DFT results

One Kr atom in amorphous InGaZnO4 network (static structure, most stable location in one simulation box, center-to-nearest-atom distance in undisturbed glass: 1.2 Å, shortest contact: Kr···O 2.70 Å) was studied in r2SCAN+rVV10 (remark: a learned potential made the glass; bonds of the glass change), where its highest harmonic vibrational wavenumber of the guest in the rigid glass equals 160 1/cm, its 2nd highest guest harmonic frequency in the frozen-host approximation equals 140 1/cm and its 3rd highest harmonic frequency from the guest-only partial Hessian equals 90 1/cm.